a (100)-oriented Na2TlPS4 surface in I-42m, #121 (10.6 Å film) was studied in r²SCAN+rVV10, where its ionization potential equals 5.8 eV.

Within PBEsol+DMFT, a neutral In-on-Sn antisite in Rh6In3B2Sn2 in P-62m (26-atom cell) is found to have a largest lasting moment of a d shell in the paramagnet of 0.029 μB and a largest instantaneous moment of a d shell of 1.192 μB.

Within HSE06, a thin film exposing the (100) face of ZrIrSi (about 13 Å thick, with Sn for the outermost Si) is found to have a work function of 4.5 eV.

A neutral Ar interstitial in SrGe2 in Pnma (24-atom cell) was studied in HSE06, where its theoretical gap between filled and empty levels equals 0.089 eV.

Within vdW-DF3-opt2, a (10-10)-oriented Hf2NbC3 surface in P-3m1, #164 (8.4 Å film) (remark: doubtful: the average over energy may be far from the value at the Fermi level itself, and can even change the other way) is found to have a density of states within about 0.2 eV of the Fermi level of 0.341 states/eV per atom.

a (100)-oriented TaW5 surface in C2/m, #12 (19.0 Å film) was studied in r2SCAN, where its work function equals 4.2 eV.

A Cr_{Ge} center in LT-TiPtGe (1 in 8) was studied in PBEsol, where its net spin moment of the cell equals 2 μB and its largest spin moment on one atom equals 2.649 μB.

Pd2TeSe6 in P-31m, #162 was studied in optB86b-vdW, where its density of states within about 0.4 eV of the Fermi level equals 0.486 states/eV per atom.